{"formula": "A15 PtV₃", "xc": "rev-vdW-DF2", "ΔHf [eV atom⁻¹]": -0.44}
{"formula": "Ga₄V₂Zr", "sg": "I4/mmm", "xc": "LDA", "remark": "doubtful: it includes the strain energy of another functional's geometry", "ΔHf [eV atom⁻¹]": -0.45}
{"formula": "Al₇Co₂Fe₂", "sg": "C2/m", "xc": "PET-OMat-S (machine-learned potential)", "ΔHf [eV atom⁻¹]": -0.39}
{"formula": "Pd₄LaGe₂", "sg": "P4₂/mnm", "xc": "r2SCAN", "ΔHf [eV atom⁻¹]": -0.76}
{"formula": "Pd9ZnBi2", "sg": "P4/mmm", "xc": "r²SCAN+D3(BJ)+SOC", "remark": "doubtful: it includes the strain energy of another functional's geometry", "ΔHf [eV atom⁻¹]": -0.27}
{"formula": "CrMnSe4", "sg": "P2/m", "case": "sheet, 1 layer", "xc": "HSE06", "remark": "doubtful: it includes the strain energy of another functional's geometry", "ΔHf [eV atom⁻¹]": -0.56}
{"formula": "Bi₄Ca₄RbKCs₂", "sg": "I4mm", "xc": "PET-OMat-S (machine-learned potential)", "ΔHf [eV atom⁻¹]": -0.69}
{"formula": "Hf₃N₄", "sg": "R3̄m", "xc": "PBEsol", "ΔHf [eV atom⁻¹]": -1.67}
{"formula": "In₃AgIr₂Y₃", "sg": "P6̄2m", "xc": "MS0", "remark": "doubtful: it includes the strain energy of another functional's geometry", "ΔHf [eV atom⁻¹]": -0.68}
{"formula": "Ru₃CoSc₄C₈", "sg": "I4̄2m", "xc": "PBEsol", "ΔHf [eV atom⁻¹]": -0.20}
{"formula": "triclinic W₂La₂O₉", "observed": "formation enthalpy = -3707 kJ/mol", "xc": "rev-vdW-DF2", "remark": "doubtful: it includes the strain energy of another functional's geometry", "ΔHf [eV atom⁻¹]": -2.96}
{"formula": "ScBiSb2Se6", "sg": "Cm", "case": "sheet, 1 layer", "xc": "r²SCAN+rVV10", "remark": "doubtful: it includes the strain energy of another functional's geometry", "ΔHf [eV atom⁻¹]": -0.67}
{"formula": "Zn₄SeTe₃", "sg": "P3m1", "xc": "vdW-DF-cx", "ΔHf [eV atom⁻¹]": -0.43}
{"formula": "CaFAt", "sg": "P4/nmm", "case": "atomically thin sheet, 1L", "xc": "LDA", "remark": "doubtful: it includes the strain energy of another functional's geometry", "ΔHf [eV atom⁻¹]": -2.90}
{"formula": "HgCdMg₂Se₄", "sg": "Cm", "xc": "PET-OMat-S (machine-learned potential)", "ΔHf [eV atom⁻¹]": -0.82}
{"formula": "Al₂Pt₂Ba", "sg": "I4/mmm", "xc": "SevenNet-l3i5 (machine-learned potential)", "ΔHf [eV atom⁻¹]": -0.98}